| crystal | symmetry | functional | unscreened plasma energy of free electrons [eV] | least unscreened plasma energy over polarisations [eV] | lowest plasmon [eV] | sunlight absorbed by an opaque piece [%] | daylight through a 10 nm film [%] | width of hyperbolic range [eV] |
|---|---|---|---|---|---|---|---|---|
| BaGaSn2 | P21/m | r²SCAN | 3.90 | 1.21 | 11.25 | 45 | 19 | 0.72 |